[DFT-r2SCAN] K2SbF6 [P42/mnm]: avg. Bader vol. (K) = 20.4 Å^3, avg. Bader vol. (Sb) = 11.6 Å^3, avg. Bader vol. (F) = 18.5 Å^3
[r²SCAN+rVV10] Co2PdTe3 [P2_1/m, monoclinic]: avg. Bader vol. (Co) = 12.4 Å^3, avg. Bader vol. (Pd) = 17.3 Å^3, avg. Bader vol. (Te) = 30.8 Å^3
[DFT-r2SCAN] SrPtAs [I4_1md, tetragonal]: avg. Bader vol. (Sr) = 18.1 Å^3, avg. Bader vol. (Pt) = 27.3 Å^3, avg. Bader vol. (As) = 24.1 Å^3
[r²SCAN+U] CaFeO2Cl [C2/m, monoclinic]: avg. Bader vol. (Ca) = 12.8 Å^3, avg. Bader vol. (Fe) = 8.6 Å^3, avg. Bader vol. (O) = 14.3 Å^3, avg. Bader vol. (Cl) = 31.3 Å^3
[r²SCAN+rVV10] Cs3OCl [Pnma, orthorhombic]: avg. Bader vol. (Cs) = 37.0 Å^3, avg. Bader vol. (O) = 19.1 Å^3, avg. Bader vol. (Cl) = 36.1 Å^3
[r²SCAN+rVV10] C6H7BrO3 [P2_12_12_1, orthorhombic]: avg. Bader vol. (C) = 8.2 Å^3, avg. Bader vol. (H) = 5.0 Å^3, avg. Bader vol. (O) = 15.4 Å^3, avg. Bader vol. (Br) = 33.7 Å^3
[r²SCAN+rVV10] KCd4SbP2 [R-3m, rhombohedral]: avg. Bader vol. (K) = 20.9 Å^3, avg. Bader vol. (Cd) = 23.0 Å^3, avg. Bader vol. (Sb) = 33.5 Å^3, avg. Bader vol. (P) = 31.1 Å^3
[DFT-r2SCAN] Ba2Pt4AgGa3 [P-4m2, tetragonal]: avg. Bader vol. (Ba) = 23.9 Å^3, avg. Bader vol. (Pt) = 25.2 Å^3, avg. Bader vol. (Ag) = 19.1 Å^3, avg. Bader vol. (Ga) = 15.1 Å^3
[r²SCAN+rVV10] C10H8N8Pt [C2/c, monoclinic]: avg. Bader vol. (Pt) = 19.7 Å^3, avg. Bader vol. (C) = 10.2 Å^3, avg. Bader vol. (N) = 13.7 Å^3, avg. Bader vol. (H) = 5.8 Å^3
[r²SCAN+rVV10] C11H16Cl4 [P21]: avg. Bader vol. (C) = 8.4 Å^3, avg. Bader vol. (H) = 6.6 Å^3, avg. Bader vol. (Cl) = 29.1 Å^3
[DFT-r2SCAN] Ta4WRh [P4/mmm]: avg. Bader vol. (Ta) = 15.9 Å^3, avg. Bader vol. (W) = 18.8 Å^3, avg. Bader vol. (Rh) = 19.0 Å^3
[r²SCAN+rVV10] Ba5P2O2 [Fmmm, orthorhombic]: avg. Bader vol. (Ba) = 29.6 Å^3, avg. Bader vol. (P) = 46.1 Å^3, avg. Bader vol. (O) = 19.2 Å^3
[r²SCAN+U] Ba6ZnMn2Cl6F12 [P-3, trigonal]: avg. Bader vol. (Ba) = 23.5 Å^3, avg. Bader vol. (Zn) = 10.4 Å^3, avg. Bader vol. (Mn) = 10.8 Å^3, avg. Bader vol. (Cl) = 27.9 Å^3, avg. Bader vol. (F) = 14.6 Å^3
[DFT-r2SCAN] IrAgGa4 [Cmmm, orthorhombic]: avg. Bader vol. (Ir) = 20.2 Å^3, avg. Bader vol. (Ag) = 19.1 Å^3, avg. Bader vol. (Ga) = 16.4 Å^3
[DFT-r2SCAN] AcInO2Se [P2_1/m, monoclinic]: avg. Bader vol. (In) = 16.2 Å^3, avg. Bader vol. (Ac) = 23.9 Å^3, avg. Bader vol. (O) = 15.9 Å^3, avg. Bader vol. (Se) = 43.1 Å^3
[DFT-r2SCAN] BaNb2O6 [Pmma]: avg. Bader vol. (Ba) = 24.8 Å^3, avg. Bader vol. (Nb) = 8.9 Å^3, avg. Bader vol. (O) = 14.1 Å^3